r2SCAN+rVV10 gives the point defect C$_\text{N}$ (site 1 of 2) in hexagonal BN [P$\bar{6}$m2] (substituted fraction x = 1/24) a substitutional energy of 4.39 eV.
r²SCAN gives orthorhombic Ta$_2$Nb$_4$AsP$_5$ [Imm2] an enthalpy of formation of -1.01 eV atom⁻¹.
optB88-vdW gives the point defect Au$_\text{Pd}$ in ThCr2Si2-type LaPd$_2$As$_2$ (substituted fraction x = 1/10) an electronic DOS in a window of about ±0.4 eV centered on the Fermi energy of 0.366 states/eV per atom.
GGA-PBE predicts that the neutral point defect Sn$_\text{i}$ in hexagonal Pt$_2$CdSn [P$\bar{6}$m2] (32-atom simulation cell, with respect to the elemental phases) has a formation enthalpy of 0.26 eV.
r²SCAN predicts that the (001) surface of AgAl5 [P2/m] (20.8 Å film) has a work function Φ of 4.05 eV.
DFT-LDA predicts that orthorhombic BaCO$_3$ (001) [Pnma] (slab thickness = 8.9 Å) has an ionisation energy of 4.37 eV.
GGA-PBE gives trigonal CrMnSe$_2$ (10$\bar{1}$0) [P$\bar{3}$m1] (slab thickness = 6.6 Å) (remark: not the ground state) a work function Φ of 4.63 eV.
SevenNet-0 (machine-learned potential) gives monoclinic MoV$_3$O$_8$ [Cm] a G$_H$ of 31.28 GPa, an isotropic Young's modulus in the Voigt–Reuss–Hill (VRH) scheme of 86.15 GPa, a Poisson's ratio (Voigt–Reuss–Hill average) of 0.377, a longitudinal wave velocity of the polycrystalline aggregate of 6.215 km/s, a S-wave velocity of the polycrystalline material of 2.759 km/s and a Debye temperature Θ$_D$ from the average sound velocity of 397.4 K.
GGA-PBEsol predicts that the (11-20) surface of Ta2Nb2C3 [R3m] (7.8 Å film) has a specific surface energy of 3.63 J/m^2.
GGA-PBE predicts that the neutral point defect C$_\text{i}$ in trigonal Cu$_2$Al$_3$ [P$\bar{3}$m1] (simulation box of 30 atoms) has an electronic DOS in a window of about ±0.4 eV centered on the Fermi energy of 0.291 states/eV per atom.
GGA-PBEsol predicts that tetragonal B$_2$Te$_5$ (100) [I4/m] (slab thickness = 4.0 Å) (remark: doubtful: it includes the strain energy of another functional's geometry) has a specific surface energy of 0.37 J/m^2.
Experiment gives NbN (phase not stated) a work function of 3.92 eV. GGA-PBE predicts that the (11-20) surface of δ′-NbN [P63/mmc] (7.5 Å film) has a work function Φ of 3.91 eV.